DFT results

Within r2SCAN, Cr at the (11-21)[1-100] symmetric tilt grain boundary in hcp Ru (one solute atom per 0.84 nm²) (remark: this method missed its lab check) is found to have a solute binding energy at the most stable site relative to a substitutional site in bulk Ru, negative if bound of -0.24 eV.
Within r2SCAN, interfacial S in the Ru(0001)/N-TiN(111) coincidence interface (N-terminated TiN) (substituting for Ru 1.4 Å from the interface plane, one solute atom per 1.01 nm², matched at 16:13 surface cells, rotated by 13.9°, TiN strained by 0.3% and 0.3%) (remark: not checked against measurements; an idealized interface, with no sites tried inside the TiN) is found to have an impurity segregation energy with respect to the substitutional position in bulk Ru (negative = attractive) of -1.88 eV.
Within RPBE, Zr at the coincidence interface of Ru(0001) with Si-terminated 3C-SiC(111) (one solute atom per 0.76 nm², matched at 4:3 surface cells, rotated by 30°, SiC strained by 1.4% and 1.4%) (remark: not checked against measurements; an idealized interface, with no sites tried inside the SiC) is found to have a solute binding energy at the most stable site relative to a substitutional site in bulk Ru, negative if bound of -1.52 eV.